Calculated properties

1. YMnB (P4/nmm): r2SCAN (remark: the magnetic order is undecided) maximum local moment m_max 2.11 μB, magnetization 0.48 T, abs(P(E_F)) 11 %, energy gain of the FM state over the most stable alternative spin configuration 4 meV per magnetic atom